| formula | symmetry | case | theory | density of states within about 0.2 eV of the Fermi level [states/eV per atom] |
|---|---|---|---|---|
| WMo3C4 | Pmm2 | +0.8% biaxial strain in the (001) plane | DFT-LDA | 0.208 |
| cubic Laves phase Ni2Zr | - | at 1.5 GPa | DFT-LDA | 1.040 |
| AlCd2Ru | Pm | - | DFT (PBE) | 0.686 |
| GeSiTi2 | Pmmm | - | DFT (PBE) | 0.585 |